Computed values

At the B1WC level, O2S [Aea2, No. 41] shows a calculated smallest direct gap of 5.005 eV and a median energy of the optical transitions of 11.17 eV.
According to WC, Nb2WHfO8 [Cmmm] has a calculated band gap of 0.00 eV.